| Formula | Space group | Case | Functional | Remark | Result |
|---|---|---|---|---|---|
| In8P3As4Sb | R3m | neutral Cu interstitial, 48-atom cell, from the pure elements | optPBE-vdW | doubtful: it includes the strain energy of another functional's geometry | defect formation enthalpy ΔHf 1.6 eV |
| black P | Cmce | C substituting for P, 1 in 24 | N12 | - | calculated HOMO-LUMO energy gap ΔEHL 0.000 eV |
| MgAu5Bi | P4/mmm | neutral Au-on-Bi antisite, 28-atom cell, from the pure elements | optB88-vdW | doubtful: it includes the strain energy of another functional's geometry | defect formation enthalpy ΔHf 0.2 eV |
| CsLiPbSe2 (110) | C2/m | film thickness 8.6 Å | MS1 | - | ionization energy 3.9 eV |
| Cu5Ni4 | I4/mmm | - | r2SCAN | - | E_f 0.0 eV per atom |
| In5IrZr | P4/mmm | Zr(In)× defect (12-fold site), 28-atom host supercell, chemical potentials taken from the elemental phases | PET-OMAD-S (machine-learned potential) | - | defect formation enthalpy ΔHf -0.3 eV |
| 2H-SZn | - | Ta(Zn) defect, 1 out of 18 | AM05 | doubtful: the moment doesn't fit the electron count, so bands are partly filled on this k-mesh | total spin magnetic moment of the cell 2.751 Bohr magnetons; maximum local spin moment 1.451 Bohr magnetons |
| Hf2ZrTiSe8 | P3m1 | neutral Se vacancy (site 1 of 8), 36-atom cell | r²SCAN+D3(BJ) | - | average nearest-neighbor outward relaxation at the defect site 0.302 Å; maximum atomic displacement in the host lattice 0.329 Å |